According to HSE06-D3(BJ)//r²SCAN+rVV10, the etch step F2(g) → F (on a further Si and a further Si) + F (on a further Si), with the surface's Si-Si parted (the first reaction of F2 near the C-Si back bond of (*Si)CF3; once the site has reacted with 2 F2; C in place of the reacting Si atom) on F/Si(100)-(2×1) with F-Si-Si-F dimers (1.18 nm² cell) (remark: not checked against measurements) has an E$_{ads}$ = E(surface + reactant) − E(surface) − E(reactant) of -0.05 eV and a reaction energy from separated reactants to product of -5.35 eV.